{"compound": "Hf1 Mg1 O6 V2", "space_group": "P1, no. 1", "method": "r²SCAN+U", "shear modulus μ [GPa]": 87.9, "Young's modulus E [GPa]": 229, "Poisson ratio": 0.30, "volumetric mass density [g/cc]": 6.18, "hydrostatic bulk modulus [GPa]": 190, "universal elastic anisotropy (AU)": 0.07}
{"compound": "Na1 O12 P3 Sn4", "space_group": "R3c, no. 161", "method": "r²SCAN", "shear modulus μ [GPa]": 13.7, "Young's modulus E [GPa]": 32.7, "Poisson ratio": 0.19, "volumetric mass density [g/cc]": 3.98, "hydrostatic bulk modulus [GPa]": 17.5, "universal elastic anisotropy (AU)": 0.39, "measured": "density = 4.099 g/cm³ (calculated from X-ray cell, X-ray diffraction)"}